{"compound": "MnP-type NiSi with W substituted on Si sites at the (011) twin boundary", "system": "solute on the Si site 1.5 Å away from the interface plane, boundary area of 0.66 nm² per solute atom", "method": "r²SCAN", "remark": "not checked against measurements", "segregation energy from a substitutional site in bulk NiSi (negative if bound) [eV]": 0.00}